I6 Mg2 Sr1, nanosheet
functional: HSE12s
calculated widest DOS gap near the Fermi level E_F: 4.608 eV
calculated HOMO-LUMO gap: 4.608 eV

Bi2 Ge1 Se5 Sn1 (space group Cm)
functional: SCAN+rVV10
remark: doubtful: the gap is so narrow that the bands may be inverted
hole conductivity effective mass (directional harmonic mean): 0.309 m_e

Bi1 K2 Rb1 (space group P-6m2)
functional: PET-MAD-S 1.6 (machine-learned potential)
mean atomic volume: 47 Å^3/atom

Fe3Si (space group Fm-3m), Mo substituting for Fe (next to 4 Fe and 4 Si), 16.7% Mo
functional: DFT (PBEsol)
unit cell dimension a: 5.653 angstrom
mean distance between the dopant and its 8 nearest neighbours: 2.502 angstrom
relative change in volume per atom: 6.914 %

Mo1 Ni1 Pd1 Pt1 (space group P4mm)
functional: DFT (PBEsol)
lowest q = 0 optical phonon frequency ν_opt (minus sign if imaginary): 106.4 1/cm

HoCrO4 (space group I41/amd), (100) surface, 10.7 Å film
functional: DFT (PBEsol)
remark: doubtful
surface energy σ: 0.4 J m⁻²

(110)-oriented Mo1 Ta3 W1 surface (space group C2/m), 8.6 Å thick layer
functional: EAM (force field)
surface energy σ: 2.5 J m⁻²

(10-10)-oriented Co1 Ru1 Ta1 surface (space group P63/mmc), 10.9 Å thick layer
functional: r2SCAN meta-GGA
calculated energy band gap: 0.0 eV

Al3 Hf3 Rh2 (space group P-62m), neutral H interstitial, 24 atoms per supercell
functional: HISS
N(E) within ~0.4 eV of E_F: 0.303 states/eV per atom

ordered Ta0.5Nb1.5Ru3 (space group Amm2)
functional: DFT (PBEsol)
N(E) within ~0.4 eV of E_F: 0.740 states/eV per atom
mixing energy relative to Ta2Ru3 and Nb2Ru3 in the I4/mmm structure: -0.126 meV per atom

(110)-oriented Ru1 Ta5 surface (space group P4/mmm), 11.3 Å thick layer
functional: r2SCAN meta-GGA
N(E) within ~0.2 eV of E_F: 0.885 states/eV per atom

YPt2Cu2 (space group I4/mmm), (100) surface, 5.6 Å film
functional: HSE12s
remark: doubtful
workfunction: 3.7 eV